r2SCAN gives CaAl2SiN4 (Pmn21) a mean Bader basin volume (Ca) of 11.6 Å³, a mean Bader basin volume (Al) of 4.1 Å³, a mean Bader basin volume (Si) of 3.3 Å³ and a mean Bader basin volume (N) of 17.1 Å³.
r2SCAN predicts that ErTmO2S (P3m1) has an electron density of states mass of 1.1 m_e, an effective density of conduction states at 300 K of 2.7e+19 per cm³, a distance to the next conduction band of 2.31 eV, a hole mass of 1.0 m_e, a hole density of states mass of 2.9 m_e and an effective density of valence states at 300 K of 1.2e+20 per cm³.
r2SCAN gives Li5NbO5 (C2/m) an electron mass (along b) of 0.61 m_e, an electron mass (at 29° from the normal to the ab plane) of 1.6 m_e and an electron mass (at 29° from a) of 6.6 m_e.
r2SCAN gives Cu3Zn(P2O7)2 (P21/c) a shear modulus of 43.0 GPa, a Young's modulus of 103 GPa, a Poisson ratio of 0.20, a density of 4.10 g/cm³, a hydrostatic bulk modulus of 47.8 GPa and a universal anisotropy index of 1.5.
r2SCAN+rVV10 predicts that Cu2PuBr6 (P21/c) has an energy above hull of 23 meV/atom, a cohesive energy of 3.38 eV/atom, a density of 5.58 g/cm³ and a formation energy with spin-orbit coupling of -1.070 eV/atom.
r2SCAN predicts that Ba2Ag3Ga4Sn (P-4m2) has an interband ε2 (3 eV) of 11 and an interband ε2 (5 eV) of 5.3.
r2SCAN+rVV10 predicts that PtTe2I (C2/m) has an absorption of a small sphere in water (400 to 700 nm) of 14 μm²/μm³ and an absorption of a small sphere in water (700 to 1350 nm) of 6.4 μm²/μm³.
r2SCAN gives PdPt10In6 (C2/m) a mean Bader charge (Pd) of -0.32 e, a mean Bader charge (Pt) of -0.56 e and a mean Bader charge (In) of 0.98 e.
r2SCAN predicts that LaCu3Al2 (Cmmm) has an absorption of a small sphere in water (400 to 700 nm) of 17 μm²/μm³ and an absorption of a small sphere in water (700 to 1350 nm) of 6.2 μm²/μm³.
r2SCAN predicts that Hf2Zn3Ga (Fmmm) has a field gradient Vzz (Ga) of 4.60 ×10²¹ V/m², a field gradient's asymmetry (Ga) of 0.07, a quadrupole coupling size (Ga) of 19.0 MHz and a highest NQR line (Ga) of 9.51 MHz.
r2SCAN predicts that BaMg2Ag (Cmcm) has a bulk modulus of 27 GPa.
r2SCAN gives Sc5Bi2As2 (Cmce) a net spin moment (with spin-orbit coupling) of 2.63 μB per formula unit.
r2SCAN shifted to the HSE06 gap gives PN2H (phosphorus nitride imide) (P212121) a refractive index at long wavelengths of 1.86, an electronic permittivity of 3.44, a refractive index at 589 nm of 1.88, a birefringence at long wavelengths of 0.074, a birefringence at 589 nm of 0.078 and a Abbe number of 52.
r2SCAN gives Rh2Pt8Ag (C2/m) an electrons per atom (filled shells, Rh 4d) of 8.1, a band centre from the Fermi level (filled shells, Rh 4d) of -2.80 eV, an electrons per atom (filled shells, Pt 5d) of 8.9, a band centre from the Fermi level (filled shells, Pt 5d) of -3.35 eV, an electrons per atom (filled shells, Ag 4d) of 9.8 and a band centre from the Fermi level (filled shells, Ag 4d) of -4.51 eV.
r2SCAN+rVV10 predicts that Rb3PaSe4 (Cmmm) has a hole mass (along c) of 0.97 m_e, a hole mass (along b) of 1.2 m_e and a hole mass (along a) of 1.4 m_e.
r2SCAN+U+rVV10 predicts that Cs2HgMnCl6 (Fm-3m) has an energy above hull of 7 meV/atom, a density of 4.39 g/cm³ and a formation energy with spin-orbit coupling of -1.697 eV/atom.
r2SCAN gives InSbO4 (P21/c) a gap slope with pressure of 51.0 meV/GPa, a calculated gap slope with log volume of -9.46 eV, a calculated least direct gap slope with log volume of -9.46 eV and a hydrostatic bulk modulus of 185 GPa.
r2SCAN shifted to the HSE06 gap gives pyrite-type platinum dinitride a direct absorption at 589 nm of 0.00 per μm and an efficiency of an ideal solar cell 0.5 μm thick by direct absorption of 7.3 %.
r2SCAN+rVV10 predicts that NH4InCl4 (I41/a) has a hole mass (in the ab plane) of 9.8 m_e and a hole mass (along c) of 12 m_e.
r2SCAN gives Ca2NiCuGa (Imm2) a quadrupole coupling size (Ni) of 8.34 MHz, a highest NQR line (Ni) of 4.69 MHz, a field gradient Vzz (Cu) of 6.03 ×10²¹ V/m², a field gradient's asymmetry (Cu) of 0.87, a quadrupole coupling size (Cu) of 32.1 MHz and a highest NQR line (Cu) of 18.0 MHz.
r2SCAN predicts that Mg2IrPt (P4/mmm) has a colour CIELAB (L*) of 85, a colour CIELAB (a*) of -1, a colour CIELAB (b*) of 5 and a colour CIELAB (C*) of 5.
r2SCAN+rVV10 predicts that BiIBr4 (C2/c) has an electron effective mass of 1.30 electron masses.
r2SCAN+rVV10 predicts that Na4Ba3As4 (Immm) has a field gradient Vzz (Na) of -0.40 ×10²¹ V/m², a field gradient's asymmetry (Na) of 0.90, a quadrupole coupling size (Na) of 1.01 MHz and a highest NQR line (Na) of 0.569 MHz.
r2SCAN gives wolframite-type GaTaO4 (P2/c) a mean Bader charge (Ga) of 2.06 e, a mean Bader charge (Ta) of 3.03 e and a mean Bader charge (O) of -1.27 e.
r2SCAN predicts that HfNbSb (Pnma) has an elastic constant (C11) of 238 GPa, an elastic constant (C12) of 131 GPa, an elastic constant (C13) of 87.7 GPa, an elastic constant (C22) of 189 GPa, an elastic constant (C23) of 104 GPa and an elastic constant (C33) of 266 GPa.
r2SCAN predicts that Zr4PN2S (P-6m2) has a mean Bader charge (Zr) of 1.76 e, a mean Bader charge (P) of -1.61 e, a mean Bader charge (N) of -1.98 e and a mean Bader charge (S) of -1.46 e.
r2SCAN predicts that CuAu4Sn (Pmmm) (remark: elastically unstable) has an elastic constant (C44) of 24.7 GPa, an elastic constant (C55) of -5.6 GPa and an elastic constant (C66) of 27.6 GPa.
r2SCAN gives Ba3Au3Ga2 (Cmcm) a mean Bader basin volume (Ba) of 29.4 Å³, a mean Bader basin volume (Au) of 33.8 Å³ and a mean Bader basin volume (Ga) of 21.1 Å³.
HSE06 predicts that BiNpPuO2 (Cmcm) has a calculated band gap of 0.0 eV.
r2SCAN gives Ga3Al2P3S3 (Pmm2) a hole mass (along a) of 0.46 m_e, a hole mass (along c) of 10 m_e and a hole mass (along b) of 28 m_e.
r2SCAN+U predicts that Sr2Fe(PO4)3 (C2/c) has an electron density of states mass of 20 m_e, an effective density of conduction states at 300 K of 2.3e+21 per cm³, a distance to the next conduction band of its spin of 0.00 eV, a hole mass of 5.9 m_e, a hole density of states mass of 5.5 m_e and an effective density of valence states at 300 K of 3.2e+20 per cm³.
r2SCAN+U+rVV10 gives InCrF4 (C2/m) a mean Bader basin volume (In) of 29.9 Å³, a mean Bader basin volume (Cr) of 7.6 Å³ and a mean Bader basin volume (F) of 14.5 Å³.